First-principles data

* the gas-phase reaction PtMe2(cod) + H2O → PtMe(OH)(cod) + CH4, cod: 1,5-cyclooctadiene: ωB97M-V//PBE0-D3(BJ) (remark: not checked against measurements; the barrier from the reactants' complex may be much higher) one-step enthalpic barrier at 298 K, measured from the isolated reactants 131.0 kJ/mol, GTS − ΣG(separated reactants) at 298 K and 1 bar, one step 177 kJ/mol, GTS − ΣG(separated reactants) at 500 K and 1 bar, one step 209 kJ/mol, GTS − ΣG(separated reactants) at 700 K and 1 bar, one step 241 kJ/mol
* gas-phase reaction TeHEt → TeH2 + C2H4: r²SCAN-D4//PBE0-D3(BJ) (remark: not checked against measurements) Δ‡H at 298 K (one step) 187.0 kJ/mol
* gas-phase abstraction Ru(PhEt)(chd) + H → Ru(cyclo[CH2CHCHCHCHCH])(PhEt) + H2, PhEt: ethylbenzene, chd: 1,3-cyclohexadiene: PW6B95-D3(BJ)//ωB97X-D3(BJ) (remark: the same calculation in ωB97M-V missed its lab check on activation energies) enthalpic barrier at 298 K from infinitely separated reactants along the doublet reaction path 1.3 kJ/mol
* gas-phase reaction SiMe3(NHSiMe3) + H2O → SiMe2(NHSiMe3)(OH) + CH4: PBE0-D3(BJ) (remark: not checked against measurements; the barrier from the reactants' complex may be much higher) one-step enthalpic barrier at 298 K, measured from the isolated reactants 172.9 kJ/mol, entropy change from separated reactants to the transition state of one step (298 K, 1 bar) -167 J/(mol K)
* gas-phase reaction CoCp(CO) + Si(OH)2(OSiH3)2 → CoH(OSi(OH)(OSiH3)2)Cp(CO), second reactant: a molecular model of a geminal silanol; surface modeled: silica: r²SCAN-D4//ωB97X-D3(BJ) (remark: not checked against measurements) ΔH‡ (298 K, singlet path, vs. separated reactants) 29.2 kJ/mol
* gas-phase reaction IrF6 + HCOOH → Ir(HCOO)F5 + HF: r²SCAN-D4//ωB97X-D3(BJ) (remark: the same calculation in ωB97M-V missed its lab check on activation energies; strong spin-orbit coupling is left out) enthalpic barrier on the quartet potential energy surface at 298 K with respect to infinitely separated reactants 173.4 kJ/mol
* the gas-phase reaction SiH3(SH) → SiH2 + H2S: CCSD(T)//PBE0-D3(BJ) (remark: not checked against measurements; the saddle lies below the separated products) Δ‡H at 298 K (one step) 263.9 kJ/mol
* gas-phase reaction SiI3OH → SiI2O + HI: ωB97M-V//PBE0-D3(BJ) (remark: this method missed its lab check on main-group barriers; the saddle lies below the separated products) one-step enthalpy of activation, 298 K 229.3 kJ/mol